Simulation summary

crystal	symmetry	case	theory	result	expt.
S2SeSn3	P-3m1, trigonal	with the lattice vectors of Cd3S2Se	r2SCAN	Hill shear modulus 32.47 GPa; Young's modulus (Voigt–Reuss–Hill average) 88.77 GPa; elastic stiffness c11 159.6 GPa; elastic stiffness c12 68.52 GPa; elastic stiffness c13 106.5 GPa; elastic stiffness c33 119.4 GPa	-
Al5P4Sb	Imm2, orthorhombic	-	PET-MAD-S 1.6 (machine-learned potential)	Hill shear modulus 41.87 GPa; Young's modulus (Voigt–Reuss–Hill average) 105.1 GPa; VRH Poisson's ratio 0.255; empirically estimated Vickers hardness 6.322 GPa; longitudinal acoustic velocity (polycrystalline average) 6.672 km/s; transverse acoustic velocity vT in polycrystalline form 3.825 km/s	-
Ca2H6Zn	I4/mmm, tetragonal	-	PET-OMAD-S (machine-learned potential)	Hill shear modulus 35.15 GPa; Young's modulus (Voigt–Reuss–Hill average) 85.87 GPa; elastic stiffness c11 120.9 GPa; elastic stiffness c12 3.45 GPa; elastic stiffness c13 34.04 GPa; elastic stiffness c33 78.36 GPa	-
FeNi2Pt	P-3m1, trigonal	-	PET-OMat-S (machine-learned potential)	Hill shear modulus 71.70 GPa; Young's modulus (Voigt–Reuss–Hill average) 192.1 GPa; elastic stiffness c11 314.7 GPa; elastic stiffness c12 151.8 GPa; elastic stiffness c13 137.6 GPa; elastic stiffness c33 315.2 GPa	-
L12 Fe3Pd	-	-	EAM (force field)	Hill shear modulus 46.09 GPa; Young's modulus (Voigt–Reuss–Hill average) 124.7 GPa; elastic stiffness c11 168.0 GPa; elastic stiffness c12 127.2 GPa; elastic stiffness c44 78.88 GPa; VRH Poisson's ratio 0.352	-
CdHgTe2	P3m1	-	LDA	Hill shear modulus 14.35 GPa; Young's modulus (Voigt–Reuss–Hill average) 38.93 GPa; elastic stiffness c11 65.69 GPa; elastic stiffness c12 38.45 GPa; elastic stiffness c13 30.66 GPa; elastic stiffness c33 77.36 GPa	-
AlBi2O6Ru	R-3, rhombohedral	-	MACE-MPA-0 (machine-learned potential)	Hill shear modulus 46.91 GPa; Young's modulus (Voigt–Reuss–Hill average) 123.7 GPa; VRH Poisson's ratio 0.318; longitudinal acoustic velocity (polycrystalline average) 4.460 km/s; transverse acoustic velocity vT in polycrystalline form 2.304 km/s; Debye temperature from elastic constants 334.9 K	-
CHfN2V2	P3m1, trigonal	-	PET-OMAD-S (machine-learned potential)	Hill shear modulus 160.4 GPa; Young's modulus (Voigt–Reuss–Hill average) 402.6 GPa; elastic stiffness c11 471.5 GPa; elastic stiffness c12 169.0 GPa; elastic stiffness c13 181.6 GPa; elastic stiffness c33 459.4 GPa	-
WC-type tantalum carbide	P-6m2, hexagonal	at a pressure of 3 GPa	SevenNet-0 (machine-learned potential)	Hill shear modulus 112.1 GPa; Young's modulus (Voigt–Reuss–Hill average) 298.2 GPa; enthalpy relative to the rock-salt phase 390.9 meV per atom	TaC (B1, Fm-3m) at ambient pressure: shear modulus 220 GPa (300 K); TaC (Fm-3m) at ambient pressure: Young's modulus 560 GPa
GeN8PbSi4	Pm, monoclinic	-	PET-MAD-S 1.6 (machine-learned potential)	Hill shear modulus 79.95 GPa; Young's modulus (Voigt–Reuss–Hill average) 207.0 GPa; VRH Poisson's ratio 0.295; longitudinal acoustic velocity (polycrystalline average) 7.362 km/s; transverse acoustic velocity vT in polycrystalline form 3.972 km/s; Debye temperature from elastic constants 579.8 K	-
GeMgO6Sc2	P21/c, monoclinic	-	PBEsol	Hill shear modulus 92.57 GPa; Young's modulus (Voigt–Reuss–Hill average) 236.5 GPa; VRH Poisson's ratio 0.277; longitudinal acoustic velocity (polycrystalline average) 7.980 km/s; transverse acoustic velocity vT in polycrystalline form 4.430 km/s	-
hexagonal WSi2	P6422	-	CHGNet 0.3.0 (machine-learned potential)	Hill shear modulus 23.14 GPa; Young's modulus (Voigt–Reuss–Hill average) 65.66 GPa; elastic stiffness c11 178.5 GPa; elastic stiffness c12 118.7 GPa; elastic stiffness c13 104.1 GPa; elastic stiffness c33 206.6 GPa	WSi2 (I4/mmm): shear modulus 204 GPa, Young's modulus 467.9 GPa